At the r²SCAN level, CoV2B6 [P6/mmm] shows a density ρ of 5.37 g/cc, a ΔE vs. competing phases of 139 meV per atom, a cohesive energy (E_coh) of 6.14 eV per atom and a density of states at the Fermi level of 0.49 per eV per atom.
At the r²SCAN level, Ni12Y [I4/mmm] shows a density ρ of 8.56 g/cc, a ΔE vs. competing phases of 46 meV per atom, a cohesive energy (E_coh) of 4.70 eV per atom and a density of states at the Fermi level of 1.47 per eV per atom.
According to r²SCAN, spinel Ni2ZnO4 has a density ρ of 6.00 g/cc, a cohesive energy (E_coh) of 4.42 eV per atom and a density of states at the Fermi level of 0.575 per eV per atom.
According to r²SCAN+rVV10, CdSi4P4Cl2 [P-3m1] has a density ρ of 2.95 g/cc and a cohesive energy (E_coh) of 3.89 eV per atom.
At the r²SCAN level, AcRhO3 [Pnma] shows a density ρ of 9.56 g/cc, a ΔE vs. competing phases of -83 meV per atom and a cohesive energy (E_coh) of 5.85 eV per atom.
At the r²SCAN+rVV10 level, GaZnSbTe [Cm] shows a density ρ of 5.63 g/cc, a ΔE vs. competing phases of 25 meV per atom and a cohesive energy (E_coh) of 2.85 eV per atom.
According to r²SCAN+rVV10, BiKS2 [R-3m] has a density ρ of 4.83 g/cc, a ΔE vs. competing phases of -74 meV per atom and a cohesive energy (E_coh) of 3.36 eV per atom.
At the GGA-PBE level, KAsF6 [P6_3mc] shows a density ρ of 1.74 g/cc, a ΔE vs. competing phases of 24 meV per atom and a cohesive energy (E_coh) of 3.74 eV per atom.